| formula | system | functional | remark | result |
|---|---|---|---|---|
| Yb-substituted polar orthorhombic Hf₀.₅Zr₀.₅O₂ with Yb on 12.5% of cation sites and 3.12% of the O sites vacant to compensate it | zero stress, single Hf₁₄Zr₁₄Yb₄O₆₂ SQS, single domain, axis 1 ∥ long axis, axis 3 ∥ P (fluorite reference) | r2SCAN | not checked against measurements | piezoelectric constant d31 1.5 pm/V; piezoelectric constant d32 -3.2 pm/V; piezoelectric constant d15 3.0 pm/V; piezoelectric constant d24 9.9 pm/V |
| La,Ti-codoped polar orthorhombic (Pca2_1) HfO₂ with La on 12.5% and Ti on 6.25% of the cation sites and compensating vacancies on 3.12% of the O sites | zero stress, single Hf₂₆La₄Ti₂O₆₂ SQS, single domain, axis 1 ∥ long axis, axis 3 ∥ P (fluorite reference) | r2SCAN | not checked against measurements; the polar phase is strongly distorted; uncertain, as one strain is very soft | piezoelectric constant d31 -4.5 pm/V; piezoelectric constant d32 0.9 pm/V; piezoelectric constant d15 -12.6 pm/V; piezoelectric constant d24 5.0 pm/V |
| Pca21 Y:ZrO₂ (12.5% Y on the cation sublattice, 3.12% compensating V_O on the O sublattice, dopants filling adjacent (001) cation planes in sequence) | cell and ions relaxed to zero stress, Zr₂₈Y₄O₆₂ cell, single-domain state, 1 along the long axis, 3 along P measured from the fluorite phase | HSE06 | not checked against measurements; the polar phase is strongly distorted | piezoelectric constant d31 1.7 pm/V; piezoelectric constant d32 -3.5 pm/V; piezoelectric constant d15 1.2 pm/V; piezoelectric constant d24 13.7 pm/V |
| La-substituted polar orthorhombic Hf₀.₅Zr₀.₅O₂ with La on 12.5% of cation sites and 3.12% of the O sites vacant to compensate it | zero stress, single Hf₁₄Zr₁₄La₄O₆₂ SQS, single domain, axis 1 ∥ long axis, axis 3 ∥ P (fluorite reference) | r2SCAN | not checked against measurements | piezoelectric constant d31 -5.3 pm/V; piezoelectric constant d32 -4.6 pm/V; piezoelectric constant d15 0.5 pm/V; piezoelectric constant d24 7.9 pm/V |
| wurtzite ZnO doped with Sc (4.17% of cation sites), charge-compensated by cation vacancies (2.08% of cation sites) | fully relaxed, single Zn₄₅Sc₂O₄₈ SQS, single domain | HSE06 | the same calculation in r2SCAN+rVV10 missed its lab check | piezoelectric constant d31 -6.5 pm/V; piezoelectric constant d15 -9.9 pm/V |
| wurtzite GaN co-doped with Li (12.5% of cation sites) and Ti (25% of cation sites) | fully relaxed, single Ga₃₀Ti₁₂Li₆N₄₈ SQS, single domain | HSE06 | the same calculation in r2SCAN+rVV10 missed its lab check | piezoelectric constant d31 -2.4 pm/V; piezoelectric constant d15 -1.5 pm/V |
| wurtzite AlN with Sb on 33.3% of the cation sites | stress-free, one quasi-random Al32Sb16N48 cell, single domain | r2SCAN | the same calculation in r2SCAN+rVV10 missed its lab check; the gap is narrow, which makes responses unsure | piezoelectric constant d31 -0.1 pm/V; piezoelectric constant d15 -0.5 pm/V |
| polar orthorhombic (Pca21) Hf0.5Zr0.5O2 with C on 12.5% of the cation sites | stress-free, one quasi-random Hf14Zr14C4O64 cell, single domain, axis 1 the long one and 3 along the polarization as counted from fluorite | r2SCAN | not checked against measurements; uncertain, as one strain is very soft | piezoelectric constant d31 -0.4 pm/V; piezoelectric constant d32 -3.9 pm/V; piezoelectric constant d15 -2.6 pm/V; piezoelectric constant d24 7.5 pm/V |
| Cd-substituted polar orthorhombic Hf₀.₅Zr₀.₅O₂ with Cd on 9.38% of cation sites and 4.69% of the O sites vacant to compensate it | zero stress, single Zr₁₅Hf₁₄Cd₃O₆₁ SQS, single domain, axis 1 ∥ long axis, axis 3 ∥ P (fluorite reference) | r2SCAN | not checked against measurements; the polar phase is strongly distorted; a more distorted form of the stress-free polar phase is lower | piezoelectric constant d31 3.0 pm/V; piezoelectric constant d32 -4.2 pm/V; piezoelectric constant d15 23.3 pm/V; piezoelectric constant d24 28.1 pm/V |
| wurtzite Zn₀.₆₇Mg₀.₃₃O doped with Sc (4.17% of cation sites), charge-compensated by cation vacancies (2.08% of cation sites) | fully relaxed, single Zn₂₉Mg₁₆Sc₂O₄₈ SQS, single domain | r2SCAN | the same calculation in r2SCAN+rVV10 missed its lab check | piezoelectric constant d31 -9.4 pm/V; piezoelectric constant d15 -9.0 pm/V |
| polar orthorhombic Hf₀.₅Zr₀.₅O₂ (space group Pca2_1) with 12.5% of the cations replaced by Al and 12.5% by Ta | zero stress, single Hf₁₂Zr₁₂Al₄Ta₄O₆₄ SQS, single domain, axis 1 ∥ long axis, axis 3 ∥ P (fluorite reference) | r2SCAN | not checked against measurements; the polar phase is strongly distorted; uncertain, as one strain is very soft | piezoelectric constant d31 -270.0 pm/V; piezoelectric constant d32 32.7 pm/V; piezoelectric constant d15 -230.6 pm/V; piezoelectric constant d24 -102.2 pm/V |
| Gd,Ge-codoped polar orthorhombic (Pca2_1) ZrO₂ with Gd on 12.5% and Ge on 6.25% of the cation sites and compensating vacancies on 3.12% of the O sites | zero stress, single Zr₂₆Gd₄Ge₂O₆₂ SQS, single domain, axis 1 ∥ long axis, axis 3 ∥ P (fluorite reference) | LDA | not checked against measurements; the polar phase is strongly distorted | piezoelectric constant d31 4.1 pm/V; piezoelectric constant d32 -1.9 pm/V; piezoelectric constant d15 3.7 pm/V; piezoelectric constant d24 12.6 pm/V |
| Tm-substituted polar orthorhombic ZrO₂ with Tm on 12.5% of cation sites and 3.12% of the O sites vacant to compensate it | zero stress, single Zr₂₈Tm₄O₆₂ SQS, single domain, axis 1 ∥ long axis, axis 3 ∥ P (fluorite reference) | r²SCAN+rVV10 | not checked against measurements | piezoelectric constant d31 1.8 pm/V; piezoelectric constant d32 -2.9 pm/V; piezoelectric constant d15 2.3 pm/V; piezoelectric constant d24 15.0 pm/V |
| polar orthorhombic (Pca21) HfO2 with Ga on 12.5% of the cation sites and Ta on 12.5% of the cation sites | stress-free, one quasi-random Hf24Ga4Ta4O64 cell, single domain, axis 1 the long one and 3 along the polarization as counted from fluorite | PBEsol | not checked against measurements; uncertain, as one strain is very soft | piezoelectric constant d31 -10.6 pm/V; piezoelectric constant d32 -1.8 pm/V; piezoelectric constant d15 -8.0 pm/V; piezoelectric constant d24 10.6 pm/V |
| scandium-doped wurtzite AlN (41.7% of cation sites) | fully relaxed, single Al₂₈Sc₂₀N₄₈ SQS, single domain | r²SCAN+rVV10 | uncertain, as one strain is very soft | piezoelectric constant d31 -14.4 pm/V; piezoelectric constant d15 -2.0 pm/V |
| Er-substituted polar orthorhombic Hf₀.₅Zr₀.₅O₂ with Er on 12.5% of cation sites and 3.12% of the O sites vacant to compensate it | zero stress, single Hf₁₄Zr₁₄Er₄O₆₂ SQS, single domain, axis 1 ∥ long axis, axis 3 ∥ P (fluorite reference) | r²SCAN+rVV10 | not checked against measurements | piezoelectric constant d31 2.6 pm/V; piezoelectric constant d32 -3.5 pm/V; piezoelectric constant d15 3.8 pm/V; piezoelectric constant d24 10.2 pm/V |